First-principles data

We ran HSE06 ΔSCF on r2SCAN+rVV10 geometries on a Zr atom (in C5H6OZr; bonded to O and 5 C, and to 3 O of the surface) of the adsorbed product of the step (O)2Zr(C5H5)(NMe2)* + H2O → (O)2Zr(C5H5)(OH)* + HNMe2 (earlier: ZrCp(NMe2)3 binds at O-H and loses NMe2 as HNMe2, then the grafted group loses NMe2 as HNMe2 to another O-H) on hydroxylated m-ZrO2(-111) slab with 4.5 bridge-bonded OH per nm² of surface (adsorption density 0.75 nm⁻²) (remark: not checked against measurements; the product may have lower forms; less sure for a transition metal in a compound) and found that its core-level Zr 3d5/2 binding-energy shift (relative to Zr bonded to 3 N and 5 C in gaseous ZrCp(NMe2)3) is 0.41 eV.
When a Zr atom (bonded to 2 Cl and 10 C) of gaseous dichlorobis(cyclopentadienyl)zirconium (ZrCp2Cl2) (isolated molecule) is calculated with RPBE ΔSCF on r2SCAN+rVV10 geometries (remark: its lab check passed, but lacked some of these elements; less sure for a transition metal in a compound), the ΔE_B(Zr 3d5/2) relative to Zr bound to 4 Cl in ZrCl4(g) is -2.11 eV.
When a Zr atom (in Cl3Zr; bonded to 3 Cl, and to 3 F of the surface) of reacted ZrCl4 (split into Cl3FZr (with F from the slab, on F) and Cl (on Si)) on fluorine-passivated Si(100)-2×1 surface with a single F on every dimer atom (adsorption density 0.85 nm⁻²) is calculated with PBEsol ΔSCF on r2SCAN+rVV10 geometries (remark: not checked against measurements; other products may be lower; less sure, as electrons probably drifted into a level that the hole pulls down; less sure for a transition metal in a compound), the ΔE_B(Zr 3d5/2) relative to Zr bound to 4 Cl in ZrCl4(g) is -0.92 eV.
We ran r2SCAN ΔSCF on r2SCAN+rVV10 geometries on a Zr atom (bonded to 4 Cl, and to F and O of the surface) of intact adsorbed ZrCl4 on a-Al2O3 with F coverage of 7.2 nm⁻² (adsorption density 0.90 nm⁻²) (remark: not checked against measurements; one small patch, and a learned potential made the glass; the surface is metastable, as it has a lower form; a bond of the surface opens; less sure for a transition metal in a compound) and found that its ΔE_B(Zr 3d5/2) relative to Zr bound to 4 Cl in ZrCl4(g) is -0.52 eV, its initial-state contribution to the Zr 3d5/2 core-level shift relative to Zr bonded to 4 Cl in gas-phase ZrCl4 is 0.32 eV and its final-state relaxation contribution to the Zr 3d5/2 chemical shift from zirconium bonded to 4 chlorine atoms in the free ZrCl4 molecule is -0.84 eV.
We ran HSE06 ΔSCF on r2SCAN+rVV10 geometries on a Zr atom (bonded to 3 N and 5 C) of intact adsorbed ZrCp(NMe2)3 on hydroxylated monoclinic HfO2 (-111) facet with 2.3 terminal OH and 2.3 μ-OH groups per nm² (adsorption density 0.76 nm⁻²) (remark: not checked against measurements; less sure for a transition metal in a compound) and found that its core-level Zr 3d5/2 binding-energy shift (relative to Zr bonded to 3 N and 5 C in gaseous ZrCp(NMe2)3) is 0.73 eV.
We ran HSE06 ΔSCF on r2SCAN+rVV10 geometries on a Zr atom (bonded to 4 Cl, and to 3 N of the surface) of intact adsorbed ZrCl4 on bare (0001)-oriented β-Si3N4 surface (adsorption density 0.67 nm⁻²) (remark: not checked against measurements; the surface is metastable, as it has a lower form; less sure, as electrons probably drifted into a level that the hole pulls down; less sure for a transition metal in a compound) and found that its ΔE_B(Zr 3d5/2) relative to Zr bound to 4 Cl in ZrCl4(g) is -1.73 eV.
We ran RPBE ΔSCF on r2SCAN+rVV10 geometries on a Zr atom (bonded to 4 Cl, and to Co and 2 Si of the surface) of intact adsorbed ZrCl4 on Si-terminated bare CoSi2(111) surface (outermost trilayer Si-Co-Si) (adsorption density 0.91 nm⁻²) (remark: not checked against measurements; at best metastable, as a reacted form is lower; less sure for a transition metal in a compound) and found that its XPS chemical shift of Zr 3d5/2 vs. Zr bonded to 4 Cl in ZrCl4(g) (adsorbate-free surface work function added) is -3.36 eV.
When a Zr atom (in C9H17N2Zr; bonded to 2 N and 5 C, and to 2 O of the surface) of reacted ZrCp(NMe2)3 (split into C9H17N2Zr (on Mo and O) and C2H6N (on Mo)) on Mo(110)-(2×1) with 0.5 ML of O in threefold hollow sites (adsorption density 0.89 nm⁻²) is calculated with RPBE ΔSCF on r2SCAN+rVV10 geometries (remark: not checked against measurements; other products may be lower; less sure for a transition metal in a compound), the core-level Zr 3d5/2 binding-energy shift (relative to Zr bonded to 3 N and 5 C in gaseous ZrCp(NMe2)3, after adding the adsorbate-free surface's work function) is 0.40 eV.
When a Zr atom (in C7H11NZr; bonded to N and 5 C, and to 2 O of the surface) of the adsorbed product of the step O-H* + O-Zr(C5H5)(NMe2)2* → (O)2Zr(C5H5)(NMe2)* + HNMe2 (earlier: ZrCp(NMe2)3 binds at O-H and loses NMe2 as HNMe2) on amorphous SiO2 with 4.1 OH per nm² (coverage 0.69 per nm²) is calculated with HSE06 ΔSCF on r2SCAN+rVV10 geometries (remark: not checked against measurements; one small patch, and a learned potential made the glass; the surface is metastable, as it has a lower form; the product may have lower forms; less sure for a transition metal in a compound), the core-level Zr 3d5/2 binding-energy shift (relative to Zr bonded to 3 N and 5 C in gaseous ZrCp(NMe2)3) is 2.11 eV.
We ran RPBE ΔSCF on r2SCAN+rVV10 geometries on a Zr atom (bonded to 4 Cl, and to Ni of the surface) of intact adsorbed ZrCl4 on bare NiAl(110) (coverage 1.08 per nm²) (remark: not checked against measurements; less sure for a transition metal in a compound) and found that its XPS chemical shift of Zr 3d5/2 vs. Zr bonded to 4 Cl in ZrCl4(g) (adsorbate-free surface work function added) is -3.91 eV.
We ran RPBE ΔSCF on r2SCAN+rVV10 geometries on a Zr atom (bonded to 3 N and 5 C) of intact adsorbed ZrCp(NMe2)3 on bare (0001)-oriented ruthenium surface (adsorption density 0.99 nm⁻²) (remark: not checked against measurements; less sure for a transition metal in a compound) and found that its core-level Zr 3d5/2 binding-energy shift (relative to Zr bonded to 3 N and 5 C in gaseous ZrCp(NMe2)3, after adding the adsorbate-free surface's work function) is -0.05 eV.